an O vacancy–N complex near the amorphous Al2O3/bixbyite In2O3(001) interface (a-Al2O3 side of interface 1, d = 5.2 Å) was studied in HISS (remark: one site in one model; a metastable level in HSE06; the same calculation in HSE06 missed its lab check), where its charge-transition level (0/-1) above the valence band edge of bixbyite In2O3 equals 3.08 eV.